methylated a-SiO₂ representing SiOCH, with surface densities of 2.8 nm⁻² for Si-CH₃ and 1.4 nm⁻² for OH, reaction OH* + ethanedithiol → C2H5S2* + H2O (ethanedithiol = 1,2-ethanedithiol), 1.45 nm² cell by ωB97M-V//r2SCAN+rVV10 (remark: r2SCAN+rVV10 missed its lab check on barriers; a lower path may exist; one patch of a glass that a learned potential made; the slab may have a lower form) => activation barrier (from the adsorbed state) 1.90 eV, transition-state energy (relative to the separated reactants) 1.08 eV
Si(100)-(2×1):H with one H on each dimer atom, etch step H2O2(g) → H2O (near the surface, with no covalent bond to it) + O (on the site's own Si and its neighbour Si), with the surface's Si-Si parted (the first reaction of H2O2 near the Si-Si back bond of (*O)(*Si)(*SiH)SiH; O inserted in one of its back bonds), 1.18 nm² cell by r2SCAN+rVV10 (remark: this method missed its lab check on barriers; another bond may react more easily) => activation barrier (from the adsorbed state) 0.52 eV, transition-state energy (relative to the separated reactants) 0.15 eV, reverse barrier 5.97 eV, overall barrier (largest rise from any state to a later one) 0.52 eV
β-Si₃N₄(0001) substrate with reactive-site densities of 6.0 NH₂/nm² and 6.0 NH/nm², reaction Hf-N-H* + Si2Cl6 → Hf-N-Si(SiCl3)Cl2* + HCl (next cycle's ligand exchange; following N-H* + HfCl4 → N-HfCl3* + HCl and then N-HfCl3* + NH3 → N-HfCl2(NH2)* + HCl and then N-HfCl2(NH2)* + NH3 → N-HfCl(NH2)2* + HCl and then N-HfCl(NH2)2* + NH3 → N-Hf(NH2)3* + HCl; the grafted Hf is bonded to one N and two NH2 of the surface; SiCl3 = trichlorosilyl), 1.50 nm² cell by RPBE//r2SCAN+rVV10 (remark: r2SCAN+rVV10 missed its lab check on barriers; a higher saddle may lie on the way; a lower path may exist) => activation barrier (from the adsorbed state) 0.67 eV, transition-state energy (relative to the separated reactants) 0.60 eV, reverse barrier (from an intermediate) 0.07 eV, overall barrier (largest rise from any state to a later one, desorption included) 0.67 eV